DFT results

Mg4CuGa [I422], 8 GPa; DFT (r2SCAN); D(E) averaged from about 0.2 eV below to about 0.2 eV above E_F 0.327 states/eV per atom
Co3PtCu [R3m], 2.5 GPa; DFT (r2SCAN); D(E) averaged from about 0.2 eV below to about 0.2 eV above E_F 0.684 states/eV per atom; electron spin polarization in an energy window around E_F -59.48 %; largest atomic spin magnetic moment 1.987 μ_B
Pb7Bi2 [P-31m], -2.4% biaxial strain in (0001), no Poisson relaxation; DFT (r2SCAN) (remark: doubtful: the k-mesh, or the interpolation on it, may be too coarse); D(E) averaged from about 0.2 eV below to about 0.2 eV above E_F 0.599 states/eV per atom; energy relative to the unstrained structure 12.82 meV atom⁻¹; direction-averaged in-plane stress σ_ip (positive for tension) -2.737 GPa
MnCoAs3 [Cmmm]; optPBE-vdW; D(E) averaged from about 0.2 eV below to about 0.2 eV above E_F 0.546 states/eV per atom; electron spin polarization in an energy window around E_F -32.53 %; largest atomic spin magnetic moment 3.146 μ_B
La3Ni2N3P2 [I4/mmm]; optB88-vdW; D(E) averaged from about 0.2 eV below to about 0.2 eV above E_F 0.323 states/eV per atom
ZrIr2Si2 [I4/mmm]; hybrid DFT (HSE06); D(E) averaged from about 0.2 eV below to about 0.2 eV above E_F 0.257 states/eV per atom
Ta5C3Sb2 [R-3m]; optB88-vdW; D(E) averaged from about 0.2 eV below to about 0.2 eV above E_F 0.534 states/eV per atom
Cr2Cu5Ni [I4/mmm]; DFT (r2SCAN); D(E) averaged from about 0.2 eV below to about 0.2 eV above E_F 0.404 states/eV per atom; electron spin polarization in an energy window around E_F 43.20 %; largest atomic spin magnetic moment 3.494 μ_B
Co2AuSn4 [R-3m], 10 GPa; OFR2; D(E) averaged from about 0.2 eV below to about 0.2 eV above E_F 0.453 states/eV per atom
VReSe4 [Cm], 2 GPa; r2SCAN+rVV10; D(E) averaged from about 0.2 eV below to about 0.2 eV above E_F 0.314 states/eV per atom
Hf2NbGe2 [P4/mbm]; DFT (PBEsol); D(E) averaged from about 0.2 eV below to about 0.2 eV above E_F 0.438 states/eV per atom; G_Hill 103.8 GPa; isotropic Young's modulus in the Voigt–Reuss–Hill (VRH) scheme 256.2 GPa; elastic tensor component C11 307.5 GPa; elastic tensor component C12 100.5 GPa; elastic tensor component C13 99.52 GPa
PdNiPtSi2 [Pmc21], +2.4% biaxial strain in (100), no Poisson relaxation; HSE12s+SOC; D(E) averaged from about 0.2 eV below to about 0.2 eV above E_F 0.130 states/eV per atom